{"formula": "ordered ZrS1.5Se0.5", "sg": "No. 42", "case": "at 12 GPa", "xc": "vdW-DF", "density of states within about 0.2 eV of the Fermi level [states/eV per atom]": 0.422}
{"formula": "Ti3Se4", "sg": "No. 12", "xc": "PBEsol", "density of states within about 0.2 eV of the Fermi level [states/eV per atom]": 0.843, "spin polarisation near the Fermi level [%]": 7.81, "largest spin moment on one atom [μB]": 0.139}
{"formula": "Mg2B3", "sg": "C2/m", "xc": "HSE06", "density of states within about 0.2 eV of the Fermi level [states/eV per atom]": 0.241}
{"formula": "Ti2MnPt2CuMg2", "sg": "No. 115", "xc": "r2SCAN", "density of states within about 0.2 eV of the Fermi level [states/eV per atom]": 0.387, "shear modulus (Hill average) [GPa]": 75.37, "Young's modulus (Hill average) [GPa]": 194.5, "elastic constant C11 [GPa]": 266.1, "elastic constant C12 [GPa]": 83.21, "elastic constant C13 [GPa]": 119.5}
{"formula": "YZrN2", "sg": "No. 123", "xc": "HSE12", "density of states within about 0.2 eV of the Fermi level [states/eV per atom]": 0.162, "mean Fermi velocity [10⁵ m/s]": 11.66}
{"formula": "TaPtS4", "sg": "No. 10", "case": "on the lattice of VPtS4", "xc": "rev-vdW-DF2", "density of states within about 0.2 eV of the Fermi level [states/eV per atom]": 0.577}
{"formula": "WAl8", "sg": "No. 139", "xc": "optB86b-vdW", "density of states within about 0.2 eV of the Fermi level [states/eV per atom]": 0.493}
{"formula": "ScPtAu7", "sg": "Imm2", "xc": "r2SCAN", "density of states within about 0.2 eV of the Fermi level [states/eV per atom]": 0.404, "shear modulus (Hill average) [GPa]": 17.58, "Young's modulus (Hill average) [GPa]": 50.78, "Poisson's ratio (Hill average)": 0.445, "longitudinal speed of sound in a polycrystal [km/s]": 3.206, "transverse speed of sound in a polycrystal [km/s]": 1.013}
{"formula": "Sc4ZrFe5", "sg": "P4/mmm", "xc": "MS-PBEl", "density of states within about 0.2 eV of the Fermi level [states/eV per atom]": 0.921, "spin polarisation near the Fermi level [%]": -31.82, "largest spin moment on one atom [μB]": 1.063}
{"formula": "FePt2Co6", "sg": "No. 12", "xc": "PBEsol", "density of states within about 0.2 eV of the Fermi level [states/eV per atom]": 1.061, "spin polarisation near the Fermi level [%]": -60.25, "largest spin moment on one atom [μB]": 2.631}
{"formula": "AlTaNi2", "sg": "No. 123", "xc": "mBEEF", "density of states within about 0.2 eV of the Fermi level [states/eV per atom]": 0.656}
{"formula": "Cu7Sn", "sg": "Fm-3m", "xc": "vdW-DF2", "density of states within about 0.2 eV of the Fermi level [states/eV per atom]": 0.283, "shear modulus (Hill average) [GPa]": 28.26, "Young's modulus (Hill average) [GPa]": 77.79, "elastic constant C11 [GPa]": 121.1, "elastic constant C12 [GPa]": 96.60, "elastic constant C44 [GPa]": 48.93}
{"formula": "Ir3Ni2Cu", "sg": "No. 156", "case": "on the lattice of Co3Ni2Cu", "xc": "PBEsol", "density of states within about 0.2 eV of the Fermi level [states/eV per atom]": 1.048}
{"formula": "TiTaO4", "sg": "No. 119", "xc": "r2SCAN", "density of states within about 0.2 eV of the Fermi level [states/eV per atom]": 0.382, "spin polarisation near the Fermi level [%]": 82.62, "largest spin moment on one atom [μB]": 0.677}
{"formula": "ordered Cs0.5Rb1.5RhSb2", "sg": "No. 38", "xc": "LDA", "remark": "doubtful", "density of states within about 0.2 eV of the Fermi level [states/eV per atom]": 0.517}
{"formula": "platinum carbide", "sg": "No. 166", "case": "on the lattice of PtB", "xc": "r2SCAN-L", "density of states within about 0.2 eV of the Fermi level [states/eV per atom]": 0.396, "mean Fermi velocity [10⁵ m/s]": 5.315}